crystal & symmetry & system & method & remark & result \\
\hline
SiO$_{2}$ & No. 182 & uniaxial strain ∥ [1$\bar{1}$00]: -1% & non-SCC DFTB (tight binding) & - & E$_{strained}$ − E$_{unstrained}$ 0.334 meV/atom; uniaxial tensile stress (negative in compression) -0.741 GPa \\
barium zirconium oxide Ba$_{6}$ZrO$_{8}$ & No. 225 & +4.5% shear, axes [110] and [001] & PBEsol & - & E$_{strained}$ − E$_{unstrained}$ 5.186 meV/atom; τ 1.820 GPa \\
D022 Al$_{3}$Nb & No. 139 & (110) biaxial strain, ε = +1% & PET-OMAD-S (machine-learned potential) & - & E$_{strained}$ − E$_{unstrained}$ 2.653 meV/atom; mean in-plane stress σ$_{∥}$ (positive = tensile) 2.615 GPa \\
MgZnO2 & I-42d & +1.5% biaxial strain in the (001) plane, other dimensions held & rigid-ion Morse (force field) & - & E$_{strained}$ − E$_{unstrained}$ 4.481 meV/atom; mean in-plane stress σ$_{∥}$ (positive = tensile) 3.888 GPa \\
yttrium rhodium hydride YRhH$_{6}$ & No. 166 & uniaxial strain ∥ [0001]: -2% & r²SCAN & - & E$_{strained}$ − E$_{unstrained}$ 1.329 meV/atom; uniaxial tensile stress (negative in compression) -2.364 GPa \\
K2ScInO4 & P-6m2 & +2% biaxial strain in the (0001) plane & PBEsol & - & E$_{strained}$ − E$_{unstrained}$ 8.205 meV/atom; mean in-plane stress σ$_{∥}$ (positive = tensile) 4.784 GPa \\
Hf$_{4}$CN$_{3}$ & No. 15 & +4.5% shear, axes [010] and [100] & PET-OMAD-S (machine-learned potential) & - & E$_{strained}$ − E$_{unstrained}$ 12.13 meV/atom; τ 7.313 GPa \\
In$_{2}$TeSe & No. 69 & (010) biaxial strain, ε = -2.25% & MACE-MPA-0 (machine-learned potential) & - & E$_{strained}$ − E$_{unstrained}$ 5.932 meV/atom; mean in-plane stress σ$_{∥}$ (positive = tensile) -1.362 GPa \\
W3Co2Al3 & P-62m & -2.4% biaxial strain in the (11-20) plane & EAM (force field) & doubtful: the cells may differ in a second way, such as a distortion that only some of them made, so their differences needn't come from the stated change & E$_{strained}$ − E$_{unstrained}$ -58.24 meV/atom; mean in-plane stress σ$_{∥}$ (positive = tensile) 3.824 GPa \\
pyrochlore-type In$_{2}$Si$_{2}$O$_{7}$ & - & +2% equibiaxial strain in (001), other strain components zero & r²SCAN & doubtful: two programs disagree under PBEsol & E$_{strained}$ − E$_{unstrained}$ 13.41 meV/atom \\
gamma-Ta$_{2}$Ba$_{4}$O$_{9}$ & No. 176 & uniaxial strain ∥ [1$\bar{1}$00]: -1.2% & r²SCAN & - & E$_{strained}$ − E$_{unstrained}$ 0.734 meV/atom; uniaxial tensile stress (negative in compression) -1.142 GPa \\
SrS3 & Aea2 & +1.2% biaxial strain in the (001) plane & SevenNet-l3i5 (machine-learned potential) & doubtful: it relaxed to a cell whose proportions differ from the given one's by over 8% & E$_{strained}$ − E$_{unstrained}$ 1.009 meV/atom; mean in-plane stress σ$_{∥}$ (positive = tensile) 0.520 GPa \\
C14 Co$_{2}$Ta & - & uniaxial strain ∥ [11$\bar{2}$0]: +3% & EAM (force field) & - & E$_{strained}$ − E$_{unstrained}$ 6.408 meV/atom; uniaxial tensile stress (negative in compression) 5.109 GPa \\
magnesium titanium oxide Mg$_{6}$TiO$_{8}$ & No. 225 & +2% axial strain along [001] at fixed cross-section & rigid-ion Morse (force field) & - & E$_{strained}$ − E$_{unstrained}$ 2.730 meV/atom; uniaxial tensile stress (negative in compression) 4.069 GPa \\
kesterite SnZnCu$_{2}$Se$_{4}$ & No. 82 & +3% shear, axes [100] and [001] & r²SCAN & - & E$_{strained}$ − E$_{unstrained}$ 2.451 meV/atom; τ 1.125 GPa \\
Y-Sc-Pd compound YSc$_{2}$Pd$_{3}$ & No. 123 & (001) biaxial strain, ε = -0.8% & r²SCAN & doubtful & E$_{strained}$ − E$_{unstrained}$ 1.589 meV/atom \\
Ni$_{2}$GeSi & No. 26 & uniaxial strain ∥ [100]: +1.6% & PBEsol & - & E$_{strained}$ − E$_{unstrained}$ 0.922 meV/atom; uniaxial tensile stress (negative in compression) 1.412 GPa \\
AgZnTe2 & I-42d & +3% uniaxial strain along [110] & PET-OMat-S (machine-learned potential) & - & E$_{strained}$ − E$_{unstrained}$ 2.528 meV/atom; uniaxial tensile stress (negative in compression) 0.858 GPa \\
lanthanum nickel oxide La$_{4}$NiO$_{8}$ & No. 65 & uniaxial strain ∥ [001]: -1% & r²SCAN & - & E$_{strained}$ − E$_{unstrained}$ 0.684 meV/atom; uniaxial tensile stress (negative in compression) -1.457 GPa \\
SbSe$_{2}$ & No. 12 & (001) biaxial strain, ε = +3% & r²SCAN+D3(BJ) & - & E$_{strained}$ − E$_{unstrained}$ 7.258 meV/atom; mean in-plane stress σ$_{∥}$ (positive = tensile) 1.316 GPa \\
magnesium zinc sulfide MgZnS$_{2}$ & No. 115 & +1.5% equibiaxial strain in (001), other strain components zero & SevenNet-l3i5 (machine-learned potential) & - & E$_{strained}$ − E$_{unstrained}$ 3.925 meV/atom; mean in-plane stress σ$_{∥}$ (positive = tensile) 1.878 GPa \\
W-Au compound WAu$_{4}$ & No. 87 & uniaxial strain ∥ [100]: -1% & PBEsol & - & E$_{strained}$ − E$_{unstrained}$ 0.384 meV/atom; uniaxial tensile stress (negative in compression) -0.691 GPa \\
V-Cr-Co compound V$_{4}$CrCo$_{3}$ & No. 123 & (001) biaxial strain, ε = -2% & PBEsol & doubtful & E$_{strained}$ − E$_{unstrained}$ 9.323 meV/atom \\
In2AsP & P4/mmm & +2.25% shear strain between [001] and [110] & GFN1-xTB (tight binding) & - & E$_{strained}$ − E$_{unstrained}$ 0.262 meV/atom; τ 0.212 GPa \\